tetragonal CaSn$_2$Zn$_2$ (No. 139) by DFT (PBEsol) -> wavenumber of the lowest-lying optical phonon at the Brillouin zone centre (negative if imaginary) 47.32 1/cm
orthorhombic PtZn$_3$ (No. 59) by MACE-MPA-0 (machine-learned potential) -> wavenumber of the lowest-lying optical phonon at the Brillouin zone centre (negative if imaginary) 64.56 1/cm
Cd2HgSSe2 (P3m1) by PET-OMat-S (machine-learned potential) -> wavenumber of the lowest-lying optical phonon at the Brillouin zone centre (negative if imaginary) 25.47 1/cm
ZrPt7Ge2 (I4/mmm) by MACE-MPA-0 (machine-learned potential) -> wavenumber of the lowest-lying optical phonon at the Brillouin zone centre (negative if imaginary) 58.53 1/cm
orthorhombic GaSbSr (No. 62) by DFT (PBEsol) -> wavenumber of the lowest-lying optical phonon at the Brillouin zone centre (negative if imaginary) 28.58 1/cm
monoclinic O$_5$TiW (No. 8) by DFT (PBEsol) -> wavenumber of the lowest-lying optical phonon at the Brillouin zone centre (negative if imaginary) 82.12 1/cm
trigonal Au$_2$CNV$_4$ (No. 164) by DFT (PBEsol) -> wavenumber of the lowest-lying optical phonon at the Brillouin zone centre (negative if imaginary) 61.97 1/cm
trigonal Br$_6$CdSbTl (No. 149) by MACE-MPA-0+D3(BJ) (machine-learned potential) -> wavenumber of the lowest-lying optical phonon at the Brillouin zone centre (negative if imaginary) 11.61 1/cm
rhombohedral Mo$_7$Ta (No. 166) by EAM (force field) -> wavenumber of the lowest-lying optical phonon at the Brillouin zone centre (negative if imaginary) 128.2 1/cm
LiBaBi (P63/mmc) by vdW-DF-cx -> wavenumber of the lowest-lying optical phonon at the Brillouin zone centre (negative if imaginary) 46.50 1/cm
monoclinic C$_4$HfMoTi$_2$ (No. 12) by DFT (PBEsol) -> wavenumber of the lowest-lying optical phonon at the Brillouin zone centre (negative if imaginary) 161.1 1/cm
cubic Mo$_2$NbTi (No. 225) by PET-MAD-S 1.6 (machine-learned potential) -> wavenumber of the lowest-lying optical phonon at the Brillouin zone centre (negative if imaginary) 151.6 1/cm
Sc2TiZn3 (P4/mmm) by PET-MAD-S 1.6 (machine-learned potential) -> wavenumber of the lowest-lying optical phonon at the Brillouin zone centre (negative if imaginary) 105.1 1/cm
monoclinic AuBaSbSe$_3$ (No. 11) by PET-MAD-S 1.6 (machine-learned potential) -> wavenumber of the lowest-lying optical phonon at the Brillouin zone centre (negative if imaginary) 24.95 1/cm
Sn2Si5 (C2/m) by PET-MAD-S 1.6 (machine-learned potential) -> wavenumber of the lowest-lying optical phonon at the Brillouin zone centre (negative if imaginary) 62.19 1/cm
LiScPdSn (F-43m) by PET-OMAD-S (machine-learned potential) -> wavenumber of the lowest-lying optical phonon at the Brillouin zone centre (negative if imaginary) 144.1 1/cm
tetragonal Al$_5$W$_2$ (No. 127) by DFT (PBEsol) -> wavenumber of the lowest-lying optical phonon at the Brillouin zone centre (negative if imaginary) 67.77 1/cm
tetragonal Ag$_5$Au$_4$ (No. 139) by DFT (PBEsol) -> wavenumber of the lowest-lying optical phonon at the Brillouin zone centre (negative if imaginary) 76.15 1/cm
MnAl3 (P42/mnm) by PET-OMat-S (machine-learned potential) -> wavenumber of the lowest-lying optical phonon at the Brillouin zone centre (negative if imaginary) 56.02 1/cm
tetragonal C$_2$NNbTi$_2$ (No. 107) by PET-OMat-S (machine-learned potential) -> wavenumber of the lowest-lying optical phonon at the Brillouin zone centre (negative if imaginary) 192.5 1/cm
LaIrRhSnP (P4/nmm) by PET-OMat-S (machine-learned potential) -> wavenumber of the lowest-lying optical phonon at the Brillouin zone centre (negative if imaginary) 61.78 1/cm
monoclinic Al$_3$AsInSb$_3$ (No. 8) by DFT (PBEsol) -> wavenumber of the lowest-lying optical phonon at the Brillouin zone centre (negative if imaginary) 36.06 1/cm
ScPt4Al3 (R-3m) by DFT (PBEsol) -> wavenumber of the lowest-lying optical phonon at the Brillouin zone centre (negative if imaginary) 62.92 1/cm
tetragonal Cd$_4$MgS$_3$Te$_2$ (No. 119) by DFT (PBEsol) -> wavenumber of the lowest-lying optical phonon at the Brillouin zone centre (negative if imaginary) 30.51 1/cm
monoclinic AsCdPPb (No. 9) by DFT (PBEsol) -> wavenumber of the lowest-lying optical phonon at the Brillouin zone centre (negative if imaginary) 40.28 1/cm
monoclinic Cu$_5$Ru (No. 12) by PET-OMAD-S (machine-learned potential) -> wavenumber of the lowest-lying optical phonon at the Brillouin zone centre (negative if imaginary) 101.5 1/cm
Ga2CuAsTe2 (I-4m2) by PET-MAD-S 1.6 (machine-learned potential) -> wavenumber of the lowest-lying optical phonon at the Brillouin zone centre (negative if imaginary) 58.47 1/cm
monoclinic AuPt$_2$Zn$_6$ (No. 12) by MACE-MPA-0 (machine-learned potential) -> wavenumber of the lowest-lying optical phonon at the Brillouin zone centre (negative if imaginary) 40.98 1/cm
HfNb2Ga2 (P4/mbm) by PET-OMAD-S (machine-learned potential) -> wavenumber of the lowest-lying optical phonon at the Brillouin zone centre (negative if imaginary) 70.56 1/cm
tetragonal Cr$_2$GdSi$_2$ (No. 139) by PET-OMat-S (machine-learned potential) -> wavenumber of the lowest-lying optical phonon at the Brillouin zone centre (negative if imaginary) 54.80 1/cm
trigonal Al$_2$Ir$_3$Mn (No. 164) by r2SCAN meta-GGA -> wavenumber of the lowest-lying optical phonon at the Brillouin zone centre (negative if imaginary) 138.6 1/cm
Sc4FeZn3 (P4/mmm) by DFT (PBEsol) -> wavenumber of the lowest-lying optical phonon at the Brillouin zone centre (negative if imaginary) 74.97 1/cm